DFT results

| compound | symmetry | system | theory | remark | result | lab value |
|---|---|---|---|---|---|---|
| CdCu₂Cl₄ | No. 111 | - | r²SCAN | doubtful | mean high-frequency relative permittivity 3.824; long-wavelength index of refraction (isotropic average) 1.956 | - |
| HgCaSe₂ | No. 166 | - | EV93 | - | mean high-frequency relative permittivity 8.722; long-wavelength index of refraction (isotropic average) 2.953 | - |
| BaCa2SrTaNbO9 | P3m1 | - | N12 | - | mean high-frequency relative permittivity 3.778; long-wavelength index of refraction (isotropic average) 1.944; birefringence (ne − no) -0.189 | - |
| RbCa2O6I | R-3 | - | GGA-PBEsol | - | mean high-frequency relative permittivity 3.252; long-wavelength index of refraction (isotropic average) 1.803; birefringence (ne − no) 0.056 | - |
| BeZnS2 | Cm | - | r²SCAN | - | mean high-frequency relative permittivity 5.219; long-wavelength index of refraction (isotropic average) 2.284 | - |
| K₄Br₃Cl | No. 44 | - | r²SCAN | - | mean high-frequency relative permittivity 2.075; long-wavelength index of refraction (isotropic average) 1.440 | - |
| RbCsN₃I | No. 90 | - | GGA-PBEsol | - | mean high-frequency relative permittivity 3.026; long-wavelength index of refraction (isotropic average) 1.740; birefringence (ne − no) -0.129 | - |
| Na₂Cs₂SeIBr | No. 107 | - | LDA | - | mean high-frequency relative permittivity 2.920; long-wavelength index of refraction (isotropic average) 1.709; birefringence (ne − no) -0.010 | - |
| AlLuIn₂Se₅S | No. 1 | - | r²SCAN | - | mean high-frequency relative permittivity 8.598; long-wavelength index of refraction (isotropic average) 2.932 | - |
| SiGeN2O | P21 | - | GGA-PBEsol | - | mean high-frequency relative permittivity 3.742; long-wavelength index of refraction (isotropic average) 1.934 | - |
| NbAu₃Te₄ | No. 215 | (110) in-plane biaxial strain of -3%, no out-of-plane cell relaxation | GGA-PBEsol | doubtful | mean high-frequency relative permittivity 12.80; long-wavelength index of refraction (isotropic average) 3.577 | - |
| NbTaBa₂O₇ | No. 8 | - | SG4 | - | mean high-frequency relative permittivity 3.203; long-wavelength index of refraction (isotropic average) 1.790 | - |
| Mg3ZnSi4O12 | C2 | - | r2SCAN+D3(BJ)-ATM | - | mean high-frequency relative permittivity 2.362; long-wavelength index of refraction (isotropic average) 1.537 | - |
| MgLiBN₂ | No. 119 | - | GGA-PBEsol | - | mean high-frequency relative permittivity 3.180; long-wavelength index of refraction (isotropic average) 1.783; birefringence (ne − no) 0.253 | - |
| CuLi₄NBrCl | No. 44 | -1% biaxial strain parallel to (010) | r2SCAN+D4 | - | mean high-frequency relative permittivity 4.153; long-wavelength index of refraction (isotropic average) 2.038 | - |
| AgLaLi₂I₆ | No. 164 | - | r²SCAN | - | mean high-frequency relative permittivity 2.839; long-wavelength index of refraction (isotropic average) 1.685; birefringence (ne − no) 0.069 | - |
| CaCs₂I₄ | No. 139 | - | GGA-PBEsol | - | mean high-frequency relative permittivity 3.250; long-wavelength index of refraction (isotropic average) 1.803; birefringence (ne − no) -0.011 | - |
| Ga₃InTe₂Se₂ | No. 160 | - | r2SCAN+D4 | doubtful | mean high-frequency relative permittivity 8.124; long-wavelength index of refraction (isotropic average) 2.850 | - |
| Li4BaSb2 | R-3m | - | GGA-PBEsol | doubtful | mean high-frequency relative permittivity 10.09; directionally averaged lattice thermal conductivity κL at 300 K 2.820 W/m·K; basal-plane (⊥ c) lattice thermal conductivity at T = 300 K 3.188 W/m·K; c-axis lattice thermal conductivity at 300 K 2.086 W/m·K; direction-averaged lattice contribution to the thermal conductivity at 300 K with every element isotopically pure 2.845 W/m·K; long-wavelength index of refraction (isotropic average) 3.176 | - |
| LiNbO3-type ZnGeO3 | R3c | +5.4% shear strain between [1-100] and [11-20] | r2SCAN+D3(BJ) | - | mean high-frequency relative permittivity 4.302; long-wavelength index of refraction (isotropic average) 2.074 | - |
| Ga₃AlSiO₈ | No. 8 | - | r²SCAN | - | mean high-frequency relative permittivity 3.324; long-wavelength index of refraction (isotropic average) 1.823 | - |
| IrCsTe₂ | No. 166 | uniaxially strained by +0.75% along [0001] | r2SCAN+D3(BJ)-ATM | doubtful | mean high-frequency relative permittivity 10.81; long-wavelength index of refraction (isotropic average) 3.289 | - |
| NaO2Cl | C2/c | - | LDA | - | mean high-frequency relative permittivity 2.750; long-wavelength index of refraction (isotropic average) 1.658 | - |
| ZnBeSe₂ | No. 122 | - | r²SCAN | - | mean high-frequency relative permittivity 5.997; long-wavelength index of refraction (isotropic average) 2.449; birefringence (ne − no) -0.032 | - |
| ReO3-type scandium fluoride | - | - | GGA-PBEsol | - | mean high-frequency relative permittivity 2.254; long-wavelength index of refraction (isotropic average) 1.501; birefringence (ne − no) 0.000 | refractive index = 1.401 (at 589 nm) |
| Bi₂SrO₆ | No. 162 | - | PBEsol+D3(BJ) | - | mean high-frequency relative permittivity 4.305; long-wavelength index of refraction (isotropic average) 2.075; birefringence (ne − no) -0.316 | - |
| Al₂InP₂Sb | No. 119 | - | GGA-PBEsol | doubtful | mean high-frequency relative permittivity 10.68; long-wavelength index of refraction (isotropic average) 3.268 | - |
| Mg₂CdS₂O | No. 8 | - | EV93 | - | mean high-frequency relative permittivity 4.279; long-wavelength index of refraction (isotropic average) 2.069 | - |
| Zn₂HgMg₂Se₅ | No. 119 | at p = 1.5 GPa | GGA-PBEsol | doubtful | mean high-frequency relative permittivity 7.008; long-wavelength index of refraction (isotropic average) 2.647 | - |
| ZrTiGe2O8 | I-4 | - | AM05 | - | mean high-frequency relative permittivity 5.726; long-wavelength index of refraction (isotropic average) 2.393; birefringence (ne − no) -0.096 | - |
| CsTlCu2Br3Cl | P1 | +2.4% biaxial strain in the (001) plane, other dimensions held | r2SCAN+D4 | - | mean high-frequency relative permittivity 3.269; long-wavelength index of refraction (isotropic average) 1.808 | - |
| SnSr₂Te₃ | No. 71 | - | GGA-PBEsol | doubtful | mean high-frequency relative permittivity 11.15; long-wavelength index of refraction (isotropic average) 3.340 | - |